Compound & Symmetry & System & Method & Result \\
\hline
Ni₂ScB₂ & I4/mmm & - & DFT (r2SCAN) & shear modulus G 121 GPa; modulus of elasticity in tension 306 GPa \\
monoclinic TcO₂ & - & - & DFT (r2SCAN) & V/N 10.8 Å3/atom \\
NiMgO₂ & C2/m & element: Ni & PBEsol+U+V (U and V by linear response) & highest PBEsol+U+V on-site magnetic moment 1.69 μB \\
CaK₃HP₂O₈ & C2/m & - & DD-r2SCANH & DD-r2SCANH minimum direct gap minus fundamental gap 0.00 eV \\